DFT results

[SOGGA] Sc6Sn2O [#225], neutral V_Sn defect, 36-atom cell, chemical potentials of the pure elements (remark: doubtful: it includes the strain energy of another functional's geometry): formation energy E_f = 4.02 eV
[PET-OMAD-S (machine-learned potential)] Pt5AgSi [#123], neutral V_Pt defect (11-fold site), 28-atom cell, chemical potentials of the pure elements: formation energy E_f = 1.50 eV
[r2SCAN] MoPd4 [#166], neutral V_Pd defect (next to 12 Pd), supercell of 35 atoms, under palladium-rich conditions: formation energy E_f = 1.39 eV
[MS-B86bl] Ti2TaW2N5 [P3m1], neutral Ta-on-W antisite (site 2 of 2), 40-atom cell, from the pure elements (remark: doubtful: it includes the strain energy of another functional's geometry): formation energy E_f = -2.27 eV
[PBEsol] YbPd2Si2 [I4/mmm], neutral H interstitial, 25-atom cell, from the pure elements: formation energy E_f = 0.22 eV
[HSE06] InGa4Al3N8 [#6], neutral Ga_In defect, 64-atom cell, chemical potentials of the pure elements: formation energy E_f = -1.83 eV
[optPBE-vdW] MoCoPt14 [P4/mmm], neutral Co-on-Pt antisite (site 2 of 5), 32-atom cell, from the pure elements (remark: doubtful: it includes the strain energy of another functional's geometry): formation energy E_f = 0.08 eV
[PBEsol] CoPdNiSi6 [#156], neutral Pd_Co defect, 36-atom cell, chemical potentials of the pure elements: formation energy E_f = 1.35 eV